Computed values

## (111) face of silicon whose topmost atoms each carry a single hydrogen atom, surface Si atom (bonded to 3 Si, and to O of the adsorbate; level with the adsorbate-free surface's top heavy atom) beside reacted hexafluoroacetylacetone (enol) (turned into C5H3F6O2 (with H from the slab, on Si)), coverage 0.87 per nm²
r2SCAN+rVV10 results
remark: other products may be lower
shortest bond length Si-Si: 2.34 Å
longest bond length Si-Si: 2.36 Å
bond length Si-O (to the adsorbate): 1.69 Å